SrAl2Ge2O8 [P-3] was studied in PBEsol, where its polycrystalline shear modulus in the Voigt-Reuss-Hill approximation equals 34.93 GPa, its Young's modulus (Voigt–Reuss–Hill average) equals 92.57 GPa, its C11 equals 153.4 GPa, its C12 equals 76.99 GPa and its C13 equals 53.79 GPa.
Pt8Au [Immm] was studied in PET-OMAD-S (machine-learned potential), where its polycrystalline shear modulus in the Voigt-Reuss-Hill approximation equals 38.26 GPa, its Young's modulus (Voigt–Reuss–Hill average) equals 109.2 GPa, its polycrystalline Poisson's ratio ν (Hill average) equals 0.427, its v_L (polycrystal) equals 3.743 km/s, its transverse wave speed c_T in a polycrystalline solid equals 1.339 km/s and its elastic-constant Debye temperature T_D equals 182.9 K.